Calculated properties

| Crystal | Symmetry | Functional | Result |
|---|---|---|---|
| Zn4AsNI2 | I-4 | DFT (r2SCAN) | electron density-of-states effective mass 0.16 m_0; effective density of states in the conduction band at room temperature 1.7e+18 cm^-3; energy separation to the next conduction band 1.00 eV; mh* 0.76 m_0; density of states effective mass of holes 1.5 m_0; effective density of states in the valence band at room temperature 4.8e+19 cm^-3 |
| Mg2SnBr6 | P-31m | r2SCAN+rVV10 | electron density-of-states effective mass 1.7 m_0; effective density of states in the conduction band at room temperature 5.5e+19 cm^-3; energy separation to the next conduction band 0.70 eV; mh* 1.6 m_0; density of states effective mass of holes 2.0 m_0; effective density of states in the valence band at room temperature 6.9e+19 cm^-3 |
| Rb3Na3CaBr8 | R-3m | r2SCAN+rVV10 | electron density-of-states effective mass 0.38 m_0; effective density of states in the conduction band at room temperature 5.9e+18 cm^-3; energy separation to the next conduction band 0.83 eV; mh* 3.6 m_0; density of states effective mass of holes 5.8 m_0; effective density of states in the valence band at room temperature 3.5e+20 cm^-3 |
| CsKCu2I4 | I222, no. 23 | r2SCAN+rVV10 | electron density-of-states effective mass 1.5 m_0; effective density of states in the conduction band at room temperature 4.7e+19 cm^-3; energy separation to the next conduction band 1.16 eV; mh* 7.1 m_0; density of states effective mass of holes 5.8 m_0; effective density of states in the valence band at room temperature 3.5e+20 cm^-3 |
| YAgF4 | Pnma | DFT (r2SCAN) | electron density-of-states effective mass 0.69 m_0; effective density of states in the conduction band at room temperature 1.4e+19 cm^-3; energy separation to the next conduction band 0.18 eV; mh* 5.6 m_0; density of states effective mass of holes 8.3 m_0; effective density of states in the valence band at room temperature 6e+20 cm^-3 |
| ordered Na0.5Li0.5Cl | P4/mmm, no. 123 | DFT (r2SCAN) | electron density-of-states effective mass 0.44 m_0; effective density of states in the conduction band at room temperature 7.3e+18 cm^-3; energy separation to the next conduction band 2.06 eV; mh* 2.6 m_0; density of states effective mass of holes 7.1 m_0; effective density of states in the valence band at room temperature 4.8e+20 cm^-3 |
| Sr5As4 | Cmce, no. 64 | r2SCAN+rVV10 | electron density-of-states effective mass 3.3 m_0; effective density of states in the conduction band at room temperature 1.5e+20 cm^-3; energy separation to the next conduction band 0.00 eV; mh* 0.85 m_0; density of states effective mass of holes 2.0 m_0; effective density of states in the valence band at room temperature 6.9e+19 cm^-3 |
| Tl3NbSe4 | I-43m, no. 217 | r2SCAN+rVV10 | electron density-of-states effective mass 5.3 m_0; effective density of states in the conduction band at room temperature 3.1e+20 cm^-3; energy separation to the next conduction band 0.08 eV; mh* 0.72 m_0; density of states effective mass of holes 2.8 m_0; effective density of states in the valence band at room temperature 1.2e+20 cm^-3 |
| C12H16Cl2MnN2O3 | P-1, no. 2 | r2SCAN+rVV10 | electron density-of-states effective mass 6.7 m_0; effective density of states in the conduction band at room temperature 4.4e+20 cm^-3; energy difference from the first conduction band to the next with the same spin 0.04 eV; mh* 29 m_0; density of states effective mass of holes 13 m_0; effective density of states in the valence band at room temperature 1.1e+21 cm^-3 |
| Sc2SiO4(CO3) | P-1, no. 2 | DFT (r2SCAN) | electron density-of-states effective mass 7.0 m_0; effective density of states in the conduction band at room temperature 4.7e+20 cm^-3; energy separation to the next conduction band 0.23 eV; mh* 6.3 m_0; density of states effective mass of holes 6.9 m_0; effective density of states in the valence band at room temperature 4.6e+20 cm^-3 |
| CsMgGaBr4 | P21/m | r2SCAN+rVV10 | electron density-of-states effective mass 2.5 m_0; effective density of states in the conduction band at room temperature 1e+20 cm^-3; energy separation to the next conduction band 0.07 eV; mh* 1.2 m_0; density of states effective mass of holes 2.7 m_0; effective density of states in the valence band at room temperature 1.1e+20 cm^-3 |
| C9H5ClN2O2 | P-1, no. 2 | r2SCAN+rVV10 | electron density-of-states effective mass 12 m_0; effective density of states in the conduction band at room temperature 1.1e+21 cm^-3; energy separation to the next conduction band 0.00 eV; mh* 16 m_0; density of states effective mass of holes 13 m_0; effective density of states in the valence band at room temperature 1.2e+21 cm^-3 |
| K2TeO3 | P-3 | DFT (r2SCAN) | electron density-of-states effective mass 1.9 m_0; effective density of states in the conduction band at room temperature 6.7e+19 cm^-3; energy separation to the next conduction band 0.74 eV; mh* 3.2 m_0; density of states effective mass of holes 3.2 m_0; effective density of states in the valence band at room temperature 1.5e+20 cm^-3 |
| Li3PuCl7 | Cm, no. 8 | r2SCAN+rVV10 | electron density-of-states effective mass 13 m_0; effective density of states in the conduction band at room temperature 1.2e+21 cm^-3; energy difference from the first conduction band to the next with the same spin 0.05 eV; absolute energy difference between the majority- and minority-spin conduction band edges 1.05 eV; mh* 1.8 m_0; density of states effective mass of holes 1.4 m_0 |
| Rb4Hf3S14 | C2/c | r2SCAN+rVV10 | electron density-of-states effective mass 5.6 m_0; effective density of states in the conduction band at room temperature 3.3e+20 cm^-3; energy separation to the next conduction band 0.11 eV; mh* 1.3 m_0; density of states effective mass of holes 2.3 m_0; effective density of states in the valence band at room temperature 8.8e+19 cm^-3 |
| SrIn2PaCl8 | Pmmm, no. 47 | r2SCAN+rVV10 | electron density-of-states effective mass 14 m_0; effective density of states in the conduction band at room temperature 1.4e+21 cm^-3; energy difference from the first conduction band to the next with the same spin 0.04 eV; mh* 44 m_0; density of states effective mass of holes 15 m_0; effective density of states in the valence band at room temperature 1.4e+21 cm^-3 |